DFT results

| compound | symmetry | case | theory | remark | net spin magnetic moment per cell [μ_B] | largest local magnetic moment (spin contribution) [μ_B] |
|---|---|---|---|---|---|---|
| BaB2SnO6 | R-3 | Ga substituting for Sn, 1 in 4 | DFT-PBEsol | - | 0.998 | 0.076 |
| Ruddlesden–Popper Ti₂Sr₃O₇ | I4/mmm, No. 139 | Sb(Ti) defect, substitution level 1/8 | DFT-PBEsol | doubtful: the moment doesn't fit the electron count, so bands are partly filled on this k-mesh | 0.555 | 0.089 |
| Ga2Al5N7 | Imm2 | O substituting for N (site 2 of 4), 7.14% O | DFT (r2SCAN) | - | 0.974 | 0.045 |
| TiSn₂O₄ | P4₂/mbc, No. 135 | Ir(Sn) defect, substitution level 1/8 | r2SCAN+D3(BJ) | - | 1 | 0.544 |